First-principles data

Rh3Bi2S2 [C2/m] / r2SCAN / reflectance (450 nm): 48 % / reflectance (550 nm): 51 % / reflectance (633 nm): 52 % / reflectance (650 nm): 52 %
Y4AuGe8 [Pmm2] / r2SCAN / reflectance (450 nm): 52 % / reflectance (550 nm): 56 % / reflectance (633 nm): 58 % / reflectance (650 nm): 58 %
Ca₂Pt₂Ag [Immm] / r2SCAN / reflectance (450 nm): 42 % / reflectance (550 nm): 46 % / reflectance (633 nm): 47 % / reflectance (650 nm): 46 %
SmZn2 [Imma] / r2SCAN / reflectance (450 nm): 45 % / reflectance (550 nm): 53 % / reflectance (633 nm): 58 % / reflectance (650 nm): 58 %